Calculated properties

| Compound | Symmetry | Functional | Remark | Calculated band gap [eV] | experimental value |
|---|---|---|---|---|---|
| Rb2GdScS4 | P-3m1 | r2SCAN+rVV10 | - | 2.35 | - |
| AlPO$_4$ | No. 5 | hybrid DFT (HSE06) | - | 7.43 | AlPO4 (phase not stated): optical gap = 8.1 eV |
| Sr$_3$ZnIn | No. 63 | DFT (r2SCAN) | - | 0.00 | - |
| C4H4CoN2O6V2 | C2/c | hybrid DFT (HSE06) | - | 2.98 | - |
| Ca12Zn6In | Im-3 | DFT (r2SCAN) | - | 0.00 | - |
| Cs$_4$K$_3$NaCl$_8$ | No. 166 | hybrid DFT (HSE06) | - | 6.19 | - |
| Zr2AuZn2 | C2/m | DFT (r2SCAN) | - | 0.00 | - |
| K2Sb2(SO4)F6 | P21/c | hybrid DFT (HSE06) | - | 5.82 | - |
| TlAgCa2Cl6 | R3 | hybrid DFT (HSE06) | - | 4.96 | - |
| La12Co6In | Im-3 | DFT (r2SCAN) | - | 0.00 | - |
| FeRh$_4$Zn$_2$Sn | No. 123 | hybrid DFT (HSE06) | - | 0.00 | - |
| CuGe$_2$P$_3$ | No. 9 | hybrid DFT (HSE06) | - | 0.64 | CuGe2P3 (phase not stated): band gap = 0.9 eV (298 K) |
| BaSr2CoF8 | P2/m | hybrid DFT (HSE06) | - | 5.54 | - |
| Ta$_4$SiSb$_2$ | No. 140 | DFT (r2SCAN) | - | 0.00 | - |
| Nb$_3$SeICl$_6$ | No. 156 | hybrid DFT (HSE06) | - | 1.63 | - |
| CaRbP3O9 | P-6c2 | hybrid DFT (HSE06) | - | 6.96 | - |
| Ni3S4 | C2/m | DFT (r2SCAN) | - | 0.00 | - |
| C$_{17}$H$_{40}$N$_8$O$_{10}$ | No. 5 | hybrid DFT (HSE06) | - | 6.29 | - |
| Li10Zn3Ge4O16 | P1 | DFT (r2SCAN) | - | 3.96 | - |
| CdCoF$_6$ | No. 148 | hybrid DFT (HSE06) | - | 3.69 | - |
| C18H10N2O2S2 | Cc | hybrid DFT (HSE06) | - | 2.35 | - |
| K$_3$Pm$_2$TmTe$_6$ | No. 12 | r2SCAN+rVV10 | 4f levels left out | 1.52 | - |
| Li2ZnSnSe4 | Pc | hybrid DFT (HSE06) | - | 2.58 | band gap = 2.0 eV (monoclinic) |
| C$_3$H$_4$N$_2$O$_2$ | No. 15 | hybrid DFT (HSE06) | - | 5.56 | - |